compound, symmetry, theory, result
Tc2FeAl, Fm-3m, PBE, mass per unit volume 8.53 g/cm³; signed distance to the hull of all other phases (positive above) 167 meV/atom; energy of cohesion 5.67 eV atom⁻¹; DOS(EF) 1.04 per eV per atom
Na2PdTe2, C2/m, r²SCAN, mass per unit volume 4.82 g/cm³; signed distance to the hull of all other phases (positive above) 16 meV/atom; energy of cohesion 2.97 eV atom⁻¹
Li3 O3 Sb1, R-3, r²SCAN, mass per unit volume 3.49 g/cm³; energy of cohesion 4.11 eV atom⁻¹
arsenic(V) chloride, Pmmn, r2SCAN+D4, mass per unit volume 2.44 g/cm³; signed distance to the hull of all other phases (positive above) 55 meV/atom